Simulation summary

Task: estimate the LDA (VWN) result for Kr (P63/mmc) (remark: doubtful: it includes the strain energy of another functional's geometry).
Answer: structural energy difference ΔE relative to the fcc phase 3.29 meV/atom